| formula | case | functional | remark | isotropic ⁶⁹Ga hyperfine coupling [MHz] | principal ⁶⁹Ga hyperfine value (smallest in size) [MHz] | principal ⁶⁹Ga hyperfine value (middle in size) [MHz] | principal ⁶⁹Ga hyperfine value (largest in size) [MHz] |
|---|---|---|---|---|---|---|---|
| amorphous In-Ga-Zn-O (In:Ga:Zn = 1:2:1) | Ga atom (neighbours O at 1.82, 1.82, 1.85 and 1.86 Å; nearest metal In at 2.81 Å; 2.46 Å from the defect) at interstitial H (charge 0; as unbonded H; nearest metals Zn at 2.3 Å, Ga at 2.5 Å, Zn at 2.7 Å, Ga at 2.7 Å and In at 2.7 Å) | HSE06 on r2SCAN geometries | a learned potential made the glass; this method's Ga and In couplings were 30 to 70% too small in two measured radicals; the isotropic part lacks core polarization; this form is never the stable one in HSE06 | -51.3 | -49.4 | -51.1 | -53.4 |